compound, system, theory, remark, surface preparation energy (distortion to the adsorption geometry) [eV], "adsorbate-slab interaction energy, excluding deformation energies [eV]", Ec^nl contribution to E_ads [eV], change in vibrational zero-point energy (ZPE) due to adsorption [eV], highest adsorbate harmonic frequency [cm-1]
atomic F adsorbed on α-cristobalite SiO2(101) with 4.9 OCH3 per nm², θ = 0.61 nm⁻², r2SCAN+rVV10, "distant slab atoms move, so it may depend on the cell's size; at best metastable, as a reacted form is lower in r2SCAN+rVV10", 3.20, -4.64, -0.11, 0.07, 721